First-principles data

r2SCAN+rVV10 run on Sr₂RbNF₂ (P3̄m1) finished: theoretical density = 4.45 g/cc, ΔE vs. competing phases = 22 meV atom⁻¹, cohesive energy of the solid = 4.27 eV atom⁻¹
r2SCAN+rVV10 run on Cs11InNb4Te4S12 (P1) finished: theoretical density = 3.92 g/cc, ΔE vs. competing phases = 80 meV atom⁻¹, cohesive energy of the solid = 3.98 eV atom⁻¹
HSE06 run on W₁₂Y₁₁SbO₄₈ (Cm) finished: theoretical density = 7.23 g/cc, ΔE vs. competing phases = 179 meV atom⁻¹
r2SCAN+rVV10 run on SrTeSe₃ (P2₁2₁2₁) finished: theoretical density = 5.46 g/cc, ΔE vs. competing phases = 17 meV atom⁻¹, cohesive energy of the solid = 3.49 eV atom⁻¹
r2SCAN run on AlGaBeO₄ (R3̄) finished: theoretical density = 3.76 g/cc, ΔE vs. competing phases = 46 meV atom⁻¹, cohesive energy of the solid = 5.84 eV atom⁻¹
r2SCAN+rVV10 run on Ru₃Zr₄FeTe₄ (I4̄2m) finished: theoretical density = 8.52 g/cc, ΔE vs. competing phases = 73 meV atom⁻¹, cohesive energy of the solid = 5.64 eV atom⁻¹
r2SCAN+rVV10 run on HfCo2 (P6/mmm), no spin finished: theoretical density = 11.79 g/cc, cohesive energy of the solid = 5.53 eV atom⁻¹, DOS(E_F) = 1.019 per eV per atom
r2SCAN run on ZnF2 (Pnma) finished: theoretical density = 4.73 g/cc, ΔE vs. competing phases = 44 meV atom⁻¹, cohesive energy of the solid = 3.62 eV atom⁻¹; vs expt.: ZnF2 (P42/mnm): cohesive energy = 244.8 kcal/mol (experimental atomization energy per formula unit); ZnF2 (phase not stated): density = 4.95 g/cm³ (tetragonal)